Simulation summary

According to r2SCAN meta-GGA, monoclinic Sc₄Pd₂Ga₅ (P2/m) has a principal EFG component Vzz at the Pd site of 12.8 ×10²¹ V/m², an asymmetry parameter of the electric field gradient at Pd of 0.11, a modulus of the palladium nuclear quadrupole coupling e²Qq/h of 204 MHz and a frequency of the uppermost Pd NQR line of 60.9 MHz.
According to r2SCAN+U, monoclinic InCr₂F₆ (C2) has a principal EFG component Vzz at the In site of 3.17 ×10²¹ V/m², an asymmetry parameter of the electric field gradient at In of 0.71, a modulus of the indium nuclear quadrupole coupling e²Qq/h of 59.2 MHz and a frequency of the uppermost In NQR line of 9.46 MHz.
According to r2SCAN meta-GGA, rhombohedral LiDySe₂ (R3̄m) has a principal EFG component Vzz at the Li site of 0.009 ×10²¹ V/m², an asymmetry parameter of the electric field gradient at Li of 0.00, a modulus of the lithium nuclear quadrupole coupling e²Qq/h of 0.0089 MHz, a frequency of the uppermost Li NQR line of 0.0045 MHz, a principal EFG component Vzz at the Se site of -0.35 ×10²¹ V/m² and an asymmetry parameter of the electric field gradient at Se of 0.00.
At the r2SCAN meta-GGA level, tetragonal Mg₂PtBi (P4/mmm) shows a principal EFG component Vzz at the Mg site of 0.91 ×10²¹ V/m², an asymmetry parameter of the electric field gradient at Mg of 0.00, a modulus of the magnesium nuclear quadrupole coupling e²Qq/h of 4.36 MHz, a frequency of the uppermost Mg NQR line of 1.31 MHz, a principal EFG component Vzz at the Bi site of -24.5 ×10²¹ V/m² and an asymmetry parameter of the electric field gradient at Bi of 0.00.
According to r2SCAN meta-GGA, CaZr2Zn9 (R-3m) has a principal EFG component Vzz at the Zr site of 3.54 ×10²¹ V/m², an asymmetry parameter of the electric field gradient at Zr of 0.00, a modulus of the zirconium nuclear quadrupole coupling e²Qq/h of 15.1 MHz and a frequency of the uppermost Zr NQR line of 4.53 MHz.
At the r2SCAN meta-GGA level, Ba3Lu2WO9 (P-3m1) shows a principal EFG component Vzz at the Lu site of 0.093 ×10²¹ V/m², an asymmetry parameter of the electric field gradient at Lu of 0.00, a modulus of the lutetium nuclear quadrupole coupling e²Qq/h of 7.88 MHz, a frequency of the uppermost Lu NQR line of 1.69 MHz, a principal EFG component Vzz at the W site of 3.28 ×10²¹ V/m² and an asymmetry parameter of the electric field gradient at W of 0.00.
At the r2SCAN meta-GGA level, LaScMg4 (Cm) shows a principal EFG component Vzz at the La site of 23.3 ×10²¹ V/m², an asymmetry parameter of the electric field gradient at La of 0.17, a modulus of the lanthanum nuclear quadrupole coupling e²Qq/h of 116 MHz, a frequency of the uppermost La NQR line of 24.8 MHz, a principal EFG component Vzz at the Sc site of -1.45 ×10²¹ V/m² and an asymmetry parameter of the electric field gradient at Sc of 0.56.
According to r2SCAN+rVV10, rhombohedral SrSn₃I₈ (R3̄m) has a principal EFG component Vzz at the Sr site of 0.52 ×10²¹ V/m², an asymmetry parameter of the electric field gradient at Sr of 0.00, a modulus of the strontium nuclear quadrupole coupling e²Qq/h of 3.82 MHz, a frequency of the uppermost Sr NQR line of 0.637 MHz, a principal EFG component Vzz at the Sn site of 0.91 ×10²¹ V/m² and an asymmetry parameter of the electric field gradient at Sn of 0.45.
At the r2SCAN+U level, Ba2YMoO6 (I4/mmm) shows a principal EFG component Vzz at the Ba site of -3.64 ×10²¹ V/m², an asymmetry parameter of the electric field gradient at Ba of 0.01, a modulus of the barium nuclear quadrupole coupling e²Qq/h of 20.8 MHz, a frequency of the uppermost Ba NQR line of 10.4 MHz, a principal EFG component Vzz at the Y site of 2.99 ×10²¹ V/m² and an asymmetry parameter of the electric field gradient at Y of 0.04.
At the r2SCAN meta-GGA level, rhombohedral Ti₂Rh₃In₂ (R3̄m) shows a principal EFG component Vzz at the Ti site of 5.01 ×10²¹ V/m², an asymmetry parameter of the electric field gradient at Ti of 0.00, a modulus of the titanium nuclear quadrupole coupling e²Qq/h of 29.9 MHz, a frequency of the uppermost Ti NQR line of 6.42 MHz, a principal EFG component Vzz at the In site of -7.01 ×10²¹ V/m² and an asymmetry parameter of the electric field gradient at In of 0.00.
According to r2SCAN meta-GGA, Na10EuSn12 (I-43m) has a principal EFG component Vzz at the Eu site of 0.00 ×10²¹ V/m², a principal EFG component Vzz at the Sn site of -9.76 ×10²¹ V/m² and an asymmetry parameter of the electric field gradient at Sn of 0.65.
At the r2SCAN meta-GGA level, Ba2NiRh2 (Immm) shows a principal EFG component Vzz at the Ba site of -12.4 ×10²¹ V/m², an asymmetry parameter of the electric field gradient at Ba of 0.44, a modulus of the barium nuclear quadrupole coupling e²Qq/h of 70.5 MHz, a frequency of the uppermost Ba NQR line of 36.4 MHz, a principal EFG component Vzz at the Ni site of 3.15 ×10²¹ V/m² and an asymmetry parameter of the electric field gradient at Ni of 0.88.
According to r2SCAN meta-GGA, cubic CePt₂ (Fd3̄m) has a principal EFG component Vzz at the Ce site of 0.00 ×10²¹ V/m².
At the r2SCAN meta-GGA level, monoclinic CaIrInSn (C2/m) shows a principal EFG component Vzz at the Ca site of -3.61 ×10²¹ V/m², an asymmetry parameter of the electric field gradient at Ca of 0.90, a modulus of the calcium nuclear quadrupole coupling e²Qq/h of 3.56 MHz, a frequency of the uppermost Ca NQR line of 0.695 MHz, a principal EFG component Vzz at the In site of 10.5 ×10²¹ V/m² and an asymmetry parameter of the electric field gradient at In of 0.19.
At the r2SCAN meta-GGA level, orthorhombic Sc₆Au₅Sn (Immm) shows a principal EFG component Vzz at the Sn site of -3.80 ×10²¹ V/m² and an asymmetry parameter of the electric field gradient at Sn of 0.03.
At the r2SCAN meta-GGA level, Sr2Pd3ZnAs4 (P-4m2) shows a principal EFG component Vzz at the Sr site of 1.36 ×10²¹ V/m², an asymmetry parameter of the electric field gradient at Sr of 0.97, a modulus of the strontium nuclear quadrupole coupling e²Qq/h of 10.1 MHz, a frequency of the uppermost Sr NQR line of 1.54 MHz, a principal EFG component Vzz at the Zn site of -0.06 ×10²¹ V/m² and an asymmetry parameter of the electric field gradient at Zn of 0.00.
According to r2SCAN meta-GGA, monoclinic Ba₂Au₆ZnSn (C2/m) has a principal EFG component Vzz at the Ba site of 2.27 ×10²¹ V/m², an asymmetry parameter of the electric field gradient at Ba of 0.34, a modulus of the barium nuclear quadrupole coupling e²Qq/h of 12.9 MHz, a frequency of the uppermost Ba NQR line of 6.60 MHz, a principal EFG component Vzz at the Zn site of -5.53 ×10²¹ V/m² and an asymmetry parameter of the electric field gradient at Zn of 0.81.
According to r2SCAN meta-GGA, ScTaO4 (C2/c) has a principal EFG component Vzz at the Sc site of -2.13 ×10²¹ V/m², an asymmetry parameter of the electric field gradient at Sc of 0.16, a modulus of the scandium nuclear quadrupole coupling e²Qq/h of 11.3 MHz, a frequency of the uppermost Sc NQR line of 2.42 MHz, a principal EFG component Vzz at the Ta site of -29.2 ×10²¹ V/m² and an asymmetry parameter of the electric field gradient at Ta of 0.33.
At the r2SCAN meta-GGA level, tetragonal Y₇Ni₂Zn (P4/mbm) shows a principal EFG component Vzz at the Ni site of 4.64 ×10²¹ V/m², an asymmetry parameter of the electric field gradient at Ni of 0.79, a modulus of the nickel nuclear quadrupole coupling e²Qq/h of 18.2 MHz, a frequency of the uppermost Ni NQR line of 9.99 MHz, a principal EFG component Vzz at the Zn site of 0.95 ×10²¹ V/m² and an asymmetry parameter of the electric field gradient at Zn of 0.00.
According to r2SCAN meta-GGA, orthorhombic Ag₂Se (Pnma) has a principal EFG component Vzz at the Se site of 9.40 ×10²¹ V/m² and an asymmetry parameter of the electric field gradient at Se of 0.69.
According to r2SCAN meta-GGA, orthorhombic Pd₅In₂Al (Pbam) has a principal EFG component Vzz at the In site of 3.20 ×10²¹ V/m², an asymmetry parameter of the electric field gradient at In of 0.58, a modulus of the indium nuclear quadrupole coupling e²Qq/h of 59.8 MHz, a frequency of the uppermost In NQR line of 9.68 MHz, a principal EFG component Vzz at the Al site of 2.05 ×10²¹ V/m² and an asymmetry parameter of the electric field gradient at Al of 0.37.
At the r2SCAN meta-GGA level, tetragonal LaNi₂Cu₄ (I4/mmm) shows a principal EFG component Vzz at the La site of -3.36 ×10²¹ V/m², an asymmetry parameter of the electric field gradient at La of 0.00, a modulus of the lanthanum nuclear quadrupole coupling e²Qq/h of 16.7 MHz, a frequency of the uppermost La NQR line of 3.59 MHz, a principal EFG component Vzz at the Ni site of -0.69 ×10²¹ V/m² and an asymmetry parameter of the electric field gradient at Ni of 0.00.
According to r2SCAN+U, LTT La₂NiO₄ has a principal EFG component Vzz at the La site of -14.9 ×10²¹ V/m², an asymmetry parameter of the electric field gradient at La of 0.28, a modulus of the lanthanum nuclear quadrupole coupling e²Qq/h of 74.1 MHz, a frequency of the uppermost La NQR line of 15.8 MHz, a principal EFG component Vzz at the Ni site of 10.1 ×10²¹ V/m² and an asymmetry parameter of the electric field gradient at Ni of 0.08.
At the r2SCAN meta-GGA level, hexagonal CrTa₃Se₆ (P6₃22) shows a principal EFG component Vzz at the Cr site of -1.55 ×10²¹ V/m², an asymmetry parameter of the electric field gradient at Cr of 0.00, a modulus of the chromium nuclear quadrupole coupling e²Qq/h of 5.61 MHz, a frequency of the uppermost Cr NQR line of 2.81 MHz, a principal EFG component Vzz at the Se site of 7.37 ×10²¹ V/m² and an asymmetry parameter of the electric field gradient at Se of 0.17.
According to r2SCAN+U, rhombohedral Sr₃NiRhO₆ (R3̄c) has a principal EFG component Vzz at the Sr site of 4.09 ×10²¹ V/m², an asymmetry parameter of the electric field gradient at Sr of 0.70, a modulus of the strontium nuclear quadrupole coupling e²Qq/h of 30.2 MHz, a frequency of the uppermost Sr NQR line of 4.82 MHz, a principal EFG component Vzz at the Ni site of 5.44 ×10²¹ V/m² and an asymmetry parameter of the electric field gradient at Ni of 0.41.
At the r2SCAN meta-GGA level, tetragonal SrPdGaSi₂ (I4̄m2) shows a principal EFG component Vzz at the Sr site of 0.77 ×10²¹ V/m², an asymmetry parameter of the electric field gradient at Sr of 0.00, a modulus of the strontium nuclear quadrupole coupling e²Qq/h of 5.69 MHz, a frequency of the uppermost Sr NQR line of 0.948 MHz, a principal EFG component Vzz at the Pd site of -4.84 ×10²¹ V/m² and an asymmetry parameter of the electric field gradient at Pd of 0.00.
At the r2SCAN+U+rVV10 level, trigonal KYVBr₆ (P3̄1c) shows a principal EFG component Vzz at the K site of -0.51 ×10²¹ V/m², an asymmetry parameter of the electric field gradient at K of 0.00, a modulus of the potassium nuclear quadrupole coupling e²Qq/h of 0.738 MHz, a frequency of the uppermost K NQR line of 0.369 MHz, a principal EFG component Vzz at the Y site of 0.77 ×10²¹ V/m² and an asymmetry parameter of the electric field gradient at Y of 0.00.
According to r2SCAN meta-GGA, monoclinic AgHfO(PO₄) (C2/c) has a principal EFG component Vzz at the Ag site of -12.4 ×10²¹ V/m², an asymmetry parameter of the electric field gradient at Ag of 0.51, a principal EFG component Vzz at the Hf site of -42.8 ×10²¹ V/m², an asymmetry parameter of the electric field gradient at Hf of 0.52, a modulus of the hafnium nuclear quadrupole coupling e²Qq/h of 3487 MHz and a frequency of the uppermost Hf NQR line of 726 MHz.
According to r2SCAN+rVV10, Ag2SeBr5 (Cmcm) has a principal EFG component Vzz at the Ag site of -5.13 ×10²¹ V/m², an asymmetry parameter of the electric field gradient at Ag of 0.33, a principal EFG component Vzz at the Se site of -47.4 ×10²¹ V/m² and an asymmetry parameter of the electric field gradient at Se of 0.02.
According to r2SCAN meta-GGA, orthorhombic Y₂CoC₄ (Ibam) has a principal EFG component Vzz at the Y site of 3.29 ×10²¹ V/m², an asymmetry parameter of the electric field gradient at Y of 0.27, a principal EFG component Vzz at the Co site of -4.74 ×10²¹ V/m², an asymmetry parameter of the electric field gradient at Co of 0.02, a modulus of the cobalt nuclear quadrupole coupling e²Qq/h of 48.1 MHz and a frequency of the uppermost Co NQR line of 10.3 MHz.
According to r2SCAN meta-GGA, orthorhombic Rb₂PtClF₃ (Amm2) has a principal EFG component Vzz at the Rb site of 3.03 ×10²¹ V/m², an asymmetry parameter of the electric field gradient at Rb of 0.29, a modulus of the rubidium nuclear quadrupole coupling e²Qq/h of 9.78 MHz, a frequency of the uppermost Rb NQR line of 4.96 MHz, a principal EFG component Vzz at the Cl site of 21.2 ×10²¹ V/m² and an asymmetry parameter of the electric field gradient at Cl of 0.02.
At the r2SCAN meta-GGA level, tetragonal BaGa₄Sb₂O₁₂ (I4/m) shows a principal EFG component Vzz at the Ba site of 13.7 ×10²¹ V/m², an asymmetry parameter of the electric field gradient at Ba of 0.00, a modulus of the barium nuclear quadrupole coupling e²Qq/h of 78.1 MHz, a frequency of the uppermost Ba NQR line of 39.0 MHz, a principal EFG component Vzz at the Ga site of 2.51 ×10²¹ V/m² and an asymmetry parameter of the electric field gradient at Ga of 0.34.